DFT results

| crystal | theory | remark | result |
|---|---|---|---|
| V₃Sb(110)/cubic CdS(110) | r²SCAN+rVV10 | this method failed a lab check: work of separation | ideal work of separation 3.00 J m⁻² |
| WSi₂ on Si(111), with segregated B | r²SCAN with HSE06 band edges | this method failed its lab check | electron Schottky barrier 0.77 eV; hole Schottky barrier 0.35 eV |